| formula | system | theory | remark | Hf 4f7/2 BE (vs. E_vac of the adsorbate-free surface, one-point calibration to experiment) [eV] |
|---|---|---|---|---|
| monoclinic HfO2(-111) hydroxylated to 2.3 bridged and 2.3 terminal OH groups/nm² | surface Hf atom (bonded to 6 O, and to N of the adsorbate; 1.5 Å below the adsorbate-free surface's top heavy atom) beside the adsorbed product of the step O-H* + O-Zr(NMe2)3* → (O)2Zr(NMe2)2* + HNMe2 (earlier: Zr(NMe2)4 binds at O-H and loses NMe2 as HNMe2), adsorbate coverage of 0.76 per nm² | HSE06 ΔSCF on r2SCAN+rVV10 geometries | its lab check passed, but had no case like this; its calibration, in a metal, may not carry over; the product may have lower forms; less sure for a transition metal in a compound | 21.24 |